Simulation summary

At the HSE level, Ca substituting for La in tetragonal BaLa2ZnS5 (I4/mcm, no. 140) (substituted fraction x = 1/8) shows a calculated maximum gap around the Fermi energy of 2.435 eV and a calculated occupied-unoccupied gap of 0.000 eV.